First-principles data

Compound	Symmetry	System	observed	Functional	Calculated electronic band gap [eV]
CdInAsS	R3m	-	-	TASK	1.27
CdZn₅S₄Se₂	P3m1	applied [11-20]–[1-100] shear of +2.25%	-	DD-RSH-CAM+SOC	2.16
MgZnSi₂N₄	I-4	-	-	rMGGAC	3.97
PoTeSe₄	P2/m	applied [100]–[010] shear of +5.4%	-	HSE06+D3(BJ)	0.51
ZnGa2SeSTe2	P1	-	-	DD-PBE0	2.03
BaPdO₃ (barium palladium oxide)	R-3	at the lattice parameters of CaPdO₃	-	DFT (r2SCAN)	0.88
intermetallic NbCo₂Al₃	P4/mmm	-	-	OFR2	0.00
Al2Se2Te	I41md	-4.5% uniaxial strain along [100], other dimensions held	-	PBE0	3.79
intermetallic CuSnBi	P6₃mc	-	-	WC	0.00
gamma-Mg₂GeO₄	-	-	Mg2GeO4 (spinel, Fd-3m): optical gap 5.1 eV (film, spectroscopic ellipsometry)	HISS	6.61
NbWSe₄ (niobium tungsten selenide)	Cm	at the lattice parameters of NbWTe₄	-	DFT-LDA	0.00
intermetallic Pd₅Cd	P4/mmm	-	-	MS2	0.00